Computed values

With HSE06+D3, we obtain for an atomically thin sheet of monoclinic ordered Hf$_{0.5}$Ti$_{0.5}$S$_{2}$ (space group C2/m, no. 12) (4 layers) a calculated lowest direct band-gap energy E$_{dir}$ of 1.169 eV.